Compound  Symmetry  Functional  Remark  Frequency of the lowest Γ-point optical mode (negative values denote imaginary frequencies) [cm⁻¹]
CuNa2SbS4  #38  MACE-MPA-0 (machine-learned potential)  doubtful: it relaxed to a cell whose proportions differ from the given one's by over 8%  39.87